DFT results

At the r2SCAN meta-GGA level, stannite InZn₂CuS₄ (space group I-42m, no. 121) (+2.4% strain along [110], no Poisson relaxation) shows a total energy per atom referenced to zero strain of 4.466 meV per atom and an axial stress under uniaxial loading (tensile positive) of 2.879 GPa.